{"compound": "amorphous SiN:H network in which H makes up 20% of the atoms (Si44N62H26 cell)", "system": "reaction Si-H + H2S → Si-SH + H2 of one molecule with one Si-H bond, at one 1.48 Å bond picked for a low product, with the attacked Si bonded to 1 H and 3 N, and the leaving H to 1 Si, in the product", "method": "r2SCAN+rVV10", "remark": "the glass is a bond-switching model", "separation between the Si under attack and the incoming molecule's S [Å]": 2.15}